| Compound | Space group | Case | Method | Remark | Result |
|---|---|---|---|---|---|
| RuFe2Pd | P4/mmm | - | SCAN | not the ground state | electronic DOS in a window of about ±0.2 eV centered on the Fermi energy 1.070 states/eV per atom; mean Fermi velocity ⟨vF⟩ 2.484 10⁵ m/s; degree of spin polarisation around EF -46.83 %; largest atomic spin magnetic moment 3.295 Bohr magnetons |
| WMo2Al | Ama2 | - | DFT (r2SCAN) | - | electronic DOS in a window of about ±0.2 eV centered on the Fermi energy 0.427 states/eV per atom |
| Pt2Ni2SiGe3 | Pm | +0.5% uniaxial deformation along [001] | RPBE | - | electronic DOS in a window of about ±0.2 eV centered on the Fermi energy 0.365 states/eV per atom |
| BiInAsSb | R3m | at the lattice parameters of BiAlAsSb | DFT (PBE) | - | electronic DOS in a window of about ±0.2 eV centered on the Fermi energy 0.594 states/eV per atom |
| HfVB2 | Pmn21 | - | DFT (LDA) | - | electronic DOS in a window of about ±0.2 eV centered on the Fermi energy 0.414 states/eV per atom |
| In2GaAs2P5 | R3m | - | vdW-DF2 | - | electronic DOS in a window of about ±0.2 eV centered on the Fermi energy 0.093 states/eV per atom |
| IrCuSbAs | P3m1 | - | DFT (PBE) | - | electronic DOS in a window of about ±0.2 eV centered on the Fermi energy 0.653 states/eV per atom; mean Fermi velocity ⟨vF⟩ 4.923 10⁵ m/s |
| HfTa2CN2 | P-3m1 | - | DFT (PBE) | - | electronic DOS in a window of about ±0.2 eV centered on the Fermi energy 0.347 states/eV per atom |
| Pt3PdGeSi3 | Pm | +0.8% biaxial strain in the (001) plane | RPBE | - | electronic DOS in a window of about ±0.2 eV centered on the Fermi energy 0.256 states/eV per atom |
| TaNbRu2 | P4/mmm | (001) biaxial strain, ε = +0.8% | DFT (PBE) | - | electronic DOS in a window of about ±0.2 eV centered on the Fermi energy 0.882 states/eV per atom; mean Fermi velocity ⟨vF⟩ 3.816 10⁵ m/s |
| Ni2InSn | Fm-3m | - | DFT (PBEsol) | - | electronic DOS in a window of about ±0.2 eV centered on the Fermi energy 0.342 states/eV per atom; mean Fermi velocity ⟨vF⟩ 7.701 10⁵ m/s |
| Pt2Pd2GeSi3 | Pm | under 10 GPa pressure | optB88-vdW | - | electronic DOS in a window of about ±0.2 eV centered on the Fermi energy 0.241 states/eV per atom |
| Rb4CuPBr3 | P-6m2 | at 2 GPa | DFT (PBE) | - | electronic DOS in a window of about ±0.2 eV centered on the Fermi energy 0.224 states/eV per atom; largest atomic spin magnetic moment 0.021 Bohr magnetons |
| TaNb3P4 | C2/m | - | DFT (PBE) | - | electronic DOS in a window of about ±0.2 eV centered on the Fermi energy 0.716 states/eV per atom |
| TiSSe | P2/m | - | r2SCAN+rVV10 | doubtful | electronic DOS in a window of about ±0.2 eV centered on the Fermi energy 0.131 states/eV per atom |
| fluorite-type Al2Cu | - | ε_biax = -3% in the (001) plane, all other strains zero | DFT (PBEsol) | - | electronic DOS in a window of about ±0.2 eV centered on the Fermi energy 0.272 states/eV per atom; mean Fermi velocity ⟨vF⟩ 11.31 10⁵ m/s; strain energy 24.62 meV atom⁻¹ |